Calculated properties

[r2SCAN] MgAu₂Ga (Fm3̄m), constrained to the MgAu₂Al lattice (remark: doubtful): average band velocity magnitude at EF = 12.24 10⁵ m/s